Calculations on In2CdGeN4 [Pmn21, No. 31] (carriers: holes) with HSE06 yield a hole mass mh along the lowest-mass direction with the HSE06 hybrid functional of 0.71 mₑ, a mh* in the heaviest direction (HSE06) of 2.17 mₑ, an assured valence-band density of states effective mass at the HSE06 level of 1.66 mₑ, a hole Fermi surface complexity factor (HSE06) of 1.5, an assured hole Fermi surface complexity factor (HSE06) of 1.5 and a minimum same-k energy spacing between the topmost valence band and the next near the valence band maximum in HSE06 of 0.00 eV.